First-principles data

## RbAlAsH in P63mc, #186, fixed RbAlPH cell
revTPSS results
electron effective mass: 0.42 m_e

## SnGe2SiO8 in Cmmm, +1.6% uniaxial strain along [010], other dimensions held
mBJ results
electron effective mass: 0.32 m_e